DFT results

When trigonal ordered TaWSe$_{3.5}$Te$_{0.5}$ [No. 156] is calculated with LDA, the D(E) averaged from about 0.4 eV below to about 0.4 eV above E$_{F}$ is 0.375 states/eV per atom.